CH₂CHC(ads) → CHCHC(ads) + H(ads) on the Co(0001) surface was studied in harmonic transition-state theory on rev-vdW-DF2 (remark: this method missed its lab check on barriers), where its 200 °C forward rate constant, log10(k/s⁻¹) equals 9.5, its 300 °C forward rate constant, log10(k/s⁻¹) equals 10.2, its 400 °C forward rate constant, log10(k/s⁻¹) equals 10.7 and its log₁₀(k_−1/s⁻¹), reverse step, per site with θ = 1 for each reacting adsorbate, T = 300 °C equals 8.9.
AlCl₃(ads) → AlCl₂(ads) + Cl(ads) on the Mo(321) surface was studied in harmonic transition-state theory on r2SCAN+rVV10//rev-vdW-DF2 (remark: the same calculation in rev-vdW-DF2 missed its lab check on barriers; it probably has a faster way to split), where its 200 °C forward rate constant, log10(k/s⁻¹) equals 11.2, its 300 °C forward rate constant, log10(k/s⁻¹) equals 11.4, its 400 °C forward rate constant, log10(k/s⁻¹) equals 11.6, its log₁₀(k_−1/s⁻¹), reverse step, per site with θ = 1 for each reacting adsorbate, T = 300 °C equals 4.5 and its log10 of the fraction of gas-phase collisions with the surface that lead to reaction at 300 °C equals 0.0.
Within harmonic transition-state theory on RPBE//rev-vdW-DF2, the reaction Ru(dmbd)* → Ru(CH3C(CH)C(CH2)CH3)* + H* on Ru(10-15) (dmbd: 2,3-dimethylbutadiene) is found to have a 200 °C forward rate constant, log10(k/s⁻¹) of 6.4, a 300 °C forward rate constant, log10(k/s⁻¹) of 7.6, a 400 °C forward rate constant, log10(k/s⁻¹) of 8.5 and a log₁₀(k_−1/s⁻¹), reverse step, per site with θ = 1 for each reacting adsorbate, T = 300 °C of 5.4.
the reaction CHCHC* → CCHC* + H* on Ir(211) was studied in harmonic transition-state theory on optB88-vdW//rev-vdW-DF2 (remark: the same calculation in rev-vdW-DF2 missed its lab check on barriers), where its 200 °C forward rate constant, log10(k/s⁻¹) equals 0.6, its 300 °C forward rate constant, log10(k/s⁻¹) equals 2.8, its 400 °C forward rate constant, log10(k/s⁻¹) equals 4.4 and its log₁₀(k_−1/s⁻¹), reverse step, per site with θ = 1 for each reacting adsorbate, T = 300 °C equals 5.1.
Within harmonic transition-state theory on rev-vdW-DF2, the reaction SiH2I* → SiHI* + H* on Si-terminated C54-TiSi2(111) (remark: this method missed its lab check on barriers) is found to have a 200 °C forward rate constant, log10(k/s⁻¹) of 9.6, a 300 °C forward rate constant, log10(k/s⁻¹) of 10.1, a 400 °C forward rate constant, log10(k/s⁻¹) of 10.5 and a log₁₀(k_−1/s⁻¹), reverse step, per site with θ = 1 for each reacting adsorbate, T = 300 °C of 8.8.
*Ta(C₂H₅)Cl₄ → *Ta(C₂H₄)Cl₄ + *H on Al₃Ta(110) (Al-terminated) was studied in harmonic transition-state theory on optB88-vdW//rev-vdW-DF2 (remark: the same calculation in rev-vdW-DF2 missed its lab check on barriers; the barrier may be too low, as DFT didn't follow the whole path), where its 200 °C forward rate constant, log10(k/s⁻¹) equals 6.7, its 300 °C forward rate constant, log10(k/s⁻¹) equals 7.7, its 400 °C forward rate constant, log10(k/s⁻¹) equals 8.5 and its log₁₀(k_−1/s⁻¹), reverse step, per site with θ = 1 for each reacting adsorbate, T = 300 °C equals 10.2.
CH₄* dissociation to CH₃* + H* on CHC/Rh(111) with 4.0 CHC species/nm² (supercell area of 1.01 nm²) was studied in harmonic transition-state theory on RPBE//rev-vdW-DF2 (remark: the surface itself rearranges; the layer rearranges into a lower form than its reference), where its 200 °C forward rate constant, log10(k/s⁻¹) equals -1.0, its 300 °C forward rate constant, log10(k/s⁻¹) equals 0.9, its 400 °C forward rate constant, log10(k/s⁻¹) equals 2.3, its log₁₀(k_−1/s⁻¹), reverse step, per site with θ = 1 for each reacting adsorbate, T = 300 °C equals 7.9 and its log10 of the reactive sticking probability at 300 °C, assuming no blocking by the layer equals -12.5.
CH₂CH₂OH(ads) → CH₂CHOH(ads) + H(ads) on the Pt(111) surface was studied in harmonic transition-state theory on optB88-vdW//rev-vdW-DF2 (remark: the same calculation in rev-vdW-DF2 missed its lab check on barriers), where its 200 °C forward rate constant, log10(k/s⁻¹) equals 9.7, its 300 °C forward rate constant, log10(k/s⁻¹) equals 10.3, its 400 °C forward rate constant, log10(k/s⁻¹) equals 10.8 and its log₁₀(k_−1/s⁻¹), reverse step, per site with θ = 1 for each reacting adsorbate, T = 300 °C equals 6.4.
Within harmonic transition-state theory on optB88-vdW//rev-vdW-DF2, the reaction Al(CH3CH(CH2)CH3)3* → Al(CH3CH(CH2)CH3)2* + CH3CH(CH2)CH3* on Al/Ni-terminated NiAl(110) precovered with 12.2 Al per nm² (supercell area of 1.64 nm²) (remark: the same calculation in rev-vdW-DF2 missed its lab check on clean surfaces' barriers; may be too fast, as any rise to the separated fragments isn't counted) is found to have a 200 °C forward rate constant, log10(k/s⁻¹) of 12.6, a 300 °C forward rate constant, log10(k/s⁻¹) of 12.6, a 400 °C forward rate constant, log10(k/s⁻¹) of 12.7 and a log10 of the fraction of gas-phase collisions with the surface that lead to reaction at 300 °C of 0.0.
Within harmonic transition-state theory on RPBE//rev-vdW-DF2, the reaction Ru(chd)(CO)2* → Ru(CO)2* + chd* on Al-terminated RuAl(100) (chd: 1,3-cyclohexadiene) (remark: no saddle was found on the path) is found to have a 200 °C forward rate constant, log10(k/s⁻¹) of 8.0, a 300 °C forward rate constant, log10(k/s⁻¹) of 9.1, a 400 °C forward rate constant, log10(k/s⁻¹) of 9.8 and a log₁₀(k_−1/s⁻¹), reverse step, per site with θ = 1 for each reacting adsorbate, T = 300 °C of 3.8.
the reaction Ti(CH3CH(CH3)O)2N* → Ti(CH3CH(CH3)O)2* + N* on N/Ti-terminated TiN(100) was studied in harmonic transition-state theory on RPBE//rev-vdW-DF2, where its 200 °C forward rate constant, log10(k/s⁻¹) equals -16.9, its 300 °C forward rate constant, log10(k/s⁻¹) equals -11.7, its 400 °C forward rate constant, log10(k/s⁻¹) equals -8.0 and its log₁₀(k_−1/s⁻¹), reverse step, per site with θ = 1 for each reacting adsorbate, T = 300 °C equals 11.4.
Within harmonic transition-state theory on optB88-vdW//rev-vdW-DF2, the reaction Co(iPr-dad)2* → Co(iPr-dad)* + iPr-dad* on Al/Co-terminated CoAl(110) (iPr-dad: 1,4-diisopropyl-1,4-diazabutadiene) (remark: the same calculation in rev-vdW-DF2 missed its lab check on barriers; DFT didn't follow the whole path) is found to have a 200 °C forward rate constant, log10(k/s⁻¹) of 8.6, a 300 °C forward rate constant, log10(k/s⁻¹) of 9.6, a 400 °C forward rate constant, log10(k/s⁻¹) of 10.4, a log₁₀(k_−1/s⁻¹), reverse step, per site with θ = 1 for each reacting adsorbate, T = 300 °C of -10.8 and a log10 of the fraction of gas-phase collisions with the surface that lead to reaction at 300 °C of 0.0.
Within harmonic transition-state theory on rev-vdW-DF2, AlH₃F(ads) → AlH₃(ads) + F(ads) on Al-terminated γ-TiAl(110) (remark: this method missed its lab check on barriers; a bond is so stretched that an adsorbate may be little more than its pieces; the barrier may be far too high, as the path may not begin at the reactant's lowest pose) is found to have a 200 °C forward rate constant, log10(k/s⁻¹) of 2.0, a 300 °C forward rate constant, log10(k/s⁻¹) of 3.9 and a 400 °C forward rate constant, log10(k/s⁻¹) of 5.2.
the reaction SiClN(C(CH3)(NCH(CH3)2))(CH(CH3)2)* → SiN(C(CH3)(NCH(CH3)2))(CH(CH3)2)* + Cl* on Si-terminated NiSi2(111) was studied in harmonic transition-state theory on r2SCAN+rVV10//rev-vdW-DF2 (remark: the same calculation in rev-vdW-DF2 missed its lab check on barriers), where its 200 °C forward rate constant, log10(k/s⁻¹) equals 6.1, its 300 °C forward rate constant, log10(k/s⁻¹) equals 7.3, its 400 °C forward rate constant, log10(k/s⁻¹) equals 8.1 and its log₁₀(k_−1/s⁻¹), reverse step, per site with θ = 1 for each reacting adsorbate, T = 300 °C equals 4.4.
Within harmonic transition-state theory on RPBE//rev-vdW-DF2, the reaction Al(C2H5)3* → Al(C2H5)2* + C2H5* on Al/Rh-terminated RhAl(110) is found to have a 200 °C forward rate constant, log10(k/s⁻¹) of 8.8, a 300 °C forward rate constant, log10(k/s⁻¹) of 9.4, a 400 °C forward rate constant, log10(k/s⁻¹) of 9.9, a log₁₀(k_−1/s⁻¹), reverse step, per site with θ = 1 for each reacting adsorbate, T = 300 °C of 6.1 and a log10 of the fraction of gas-phase collisions with the surface that lead to reaction at 300 °C of -8.6.
Within harmonic transition-state theory on RPBE//rev-vdW-DF2, *Mo(HCl)(NH₂)Cl₂ → *Mo(NH₂)Cl₂ + *HCl on β-Mo₂N(001) (Mo/N-terminated) (remark: the barrier may be far too high, as the path may not begin at the reactant's lowest pose; further bonds break past the saddle) is found to have a 200 °C forward rate constant, log10(k/s⁻¹) of 6.6, a 300 °C forward rate constant, log10(k/s⁻¹) of 7.7, a 400 °C forward rate constant, log10(k/s⁻¹) of 8.4 and a log₁₀(k_−1/s⁻¹), reverse step, per site with θ = 1 for each reacting adsorbate, T = 300 °C of 8.5.